{"formula": "tantalum arsenide", "sg": "I41md, No. 109", "case": "free-standing 0.59 nm thick (001) film, asymmetric slab of 4 atomic layers, ordered O adlayer (8.4 atoms/nm²) on the Ta-terminated top surface", "xc": "RPBE on rescaled r2SCAN geometries", "remark": "not checked against measurements", "E_ads per O atom (vs. ½ O2, negative = exothermic, ZPE excluded) [eV]": -4.47}
{"formula": "GeS2 with an amorphous structure", "case": "reaction Ge-S + H2S → Ge-SH + H-S of one molecule with one Ge-S bond, a single typical 2.26 Å bond between the attacked Ge (bound to 4 S) and the leaving S (bound to 2 Ge, bond angle 82°)", "xc": "PBE0-D3(BJ) on r2SCAN+rVV10 geometries", "remark": "the same calculation in r2SCAN+rVV10 missed its lab check on reaction energies; a learned potential made the glass", "E(product) − E(empty glass) − E(free molecule) [eV]": 0.03}
{"formula": "glassy Ga2O3", "case": "O atom (bonded to 3 Ga; 3.27 Å from the defect) at an O vacancy holding one H (charge +1; as H on metal; the missing O was bonded to 3 Ga; nearest metals Ga at 1.8 Å, Ga at 2.1 Å, Ga at 2.4 Å, Ga at 3.2 Å and Ga at 3.5 Å)", "xc": "r²SCAN", "remark": "not checked against measurements; a learned potential made the glass; without the cell's charged background, about 0.2 eV higher per unit of positive charge; with the core hole its sign may differ", "ΔEB(O 1s, initial state) with respect to the pristine-film O average [eV]": 0.58, "change in the atom's initial-state O 1s binding energy on introducing the defect [eV]": -0.06}
{"formula": "V_N + 2F defect close to the HfO2/GaN(0001) interface", "case": "1.5 Å inside GaN from interface 1, HfO2/GaN on the (0001) Ga face", "xc": "r²SCAN", "remark": "one site in one model; the defect moves or rebonds away from this site; includes a wider rearrangement of the stack; not checked against measurements", "binding energy (positive if bound) relative to 2 separate atoms of interstitial F 5.1 Å into the GaN (Fermi level at the VBM of GaN) [eV]": 7.27, "binding energy (positive if bound) relative to 2 separate atoms of interstitial F 5.1 Å into the GaN (Fermi level at mid-gap of GaN) [eV]": 7.06, "binding energy (positive if bound) relative to 2 separate atoms of interstitial F 5.1 Å into the GaN (Fermi level at the CBM of GaN) [eV]": 4.69}
{"formula": "V_O with added H near the a-HfO2/a-SiO2 interface", "case": "at a depth of 1.5 Å in amorphous SiO2 from interface 1", "xc": "HSE06", "remark": "one site in one model; not checked against measurements", "binding energy relative to interstitial H 4.0 Å into amorphous SiO2, bound positive, midgap Fermi level of amorphous HfO2 [eV]": 1.21}
{"formula": "zinc-doped InSb (F-43m) with a dopant concentration of 9.0×10²⁰ atoms/cm³ (6.25% of the indium replaced)", "case": "periodic doping, neutral charge state, lattice vectors held at pristine r2SCAN+rVV10 values, SOC off", "xc": "r²SCAN", "remark": "not checked against measurements", "band velocity at the Fermi surface normalized to the undoped band's (corrected for the dopant array's band folding)": 0.99, "spectral weight of the band crossing EF after unfolding [%]": 97, "Zn-projected weight of the band at EF [%]": 2.0, "percentage contribution of the replaced atom to the undoped band at the Fermi level [%]": 1.4}
{"formula": "OH⁻-induced splitting of the Si–N bond of the water-solvated silicon nitride cluster SiF3-NHSiH3", "case": "6 additional explicit water molecules, 1 M etchant, associative mechanism", "xc": "ωB97M-V/SMD//B3LYP-D4", "remark": "this method missed its lab check", "electronic energy change from the isolated reactants to intermediate 3 (adduct) [kJ mol⁻¹]": -161.9, "electronic energy of the fourth transition state (Si–N bond breaking) with respect to the isolated reactants [kJ mol⁻¹]": -139.7, "product complex (PC) electronic energy relative to infinitely separated reactants [kJ mol⁻¹]": -170.8}
{"formula": "orthorhombic-phase (100) Hf0.5Zr0.5O2 on top of a-SiO2", "case": "O vacancy (charge 0; 0.6 Å into the amorphous SiO2 from the interface; nearest its centre are O at 1.4 Å, O at 2.1 Å and Hf at 2.3 Å) in a stack", "xc": "PBEsol on HSE06 geometries", "remark": "atoms' shifts narrowly missed their lab check; one small model of the interface; the alloy is an ordered stand-in; includes a wider rearrangement of the stack", "defect-induced initial-state O 1s CLS of a single atom at 3.3 Å from the centre of the defect [eV]": -0.31, "defect-induced initial-state Zr 3d CLS of a single atom at 3.5 Å from the centre of the defect [eV]": -0.17, "defect-induced initial-state Si 2p CLS of a single atom at 3.6 Å from the centre of the defect [eV]": 0.03, "defect-induced initial-state Zr 3d CLS of a single atom at 3.8 Å from the centre of the defect [eV]": 0.16}